* fcc Cu Σ5 (310)[001] symmetric tilt GB with O on an interstitial site, one O atom per 0.20 nm² of boundary, pulled along its normal at 0 K with the lateral lattice held, 40-site bicrystal 3.6 Å across at its narrowest with boundaries 12 Å apart, strain counted from the clean bicrystal's length, tension positive: DFT-PBEsol (remark: not fully relaxed) axial stress at an applied strain of 24% 8.8 GPa